DFT results

r2SCAN meta-GGA run on OsAsTe (P21/c, #14), spin-paired calculation finished: shear modulus G = 104 GPa, Young's modulus (Y) = 251 GPa
the learned potential PET-MAD, at its own relaxed structure and not DFT's run on BaLa2Cu2O6 (I4/mmm) finished: volume after relaxation with a machine learning potential = 13.90 Å³ per atom, ML-potential energy of formation for structures optimised with the same potential = -2.482 eV per atom, energy relative to competing phases from a machine-learning potential at its own optimized geometries = 32 meV/atom
DFT (PBE) run on V3Pt (Pm-3m, #221) finished: net magnetic moment μ = 0.00 μB per atom
PBEsol+DMFT at 600 K with a fixed double counting run on FeNiAs2 (P21/m, #11), double counting: fixed, kelvin: 600 finished: percentage of magnetic-ion-derived states at the poorer edge of the DMFT gap Eg, reported as 0 if Eg is zero or set by a wide band = 0.0 %
PBEsol, harmonic run on BaAgAs (P63/mmc, #194), element: Ba finished: PBEsol rms displacement of Ba along one axis at 298 K = 0.103 Å
DFT (PBE) run on Th3P4-type Np3As4 finished: E_form = -0.65 eV per atom
r2SCAN meta-GGA run on BaPtGe3 (I4mm, #107) finished: net magnetic moment μ = 0.00 μB per atom
r2SCAN+U run on KMnVO4 (I-4, #82) finished: E_form = -2.31 eV per atom
rev-vdW-DF2 run on As2TeSe2 (C2, #5) finished: E_form = -0.05 eV per atom
r2SCAN meta-GGA run on TlBeCl4 (P-3, #147) finished: cell volume per atom = 24.3 Å³ per atom
r2SCAN meta-GGA run on CaIrO3-type NaMgF3 finished: theoretical band gap Eg = 7.91 eV
DFT (PBE) run on Be2PN3 (Cc, #9) finished: shear modulus G = 181 GPa, Young's modulus (Y) = 425 GPa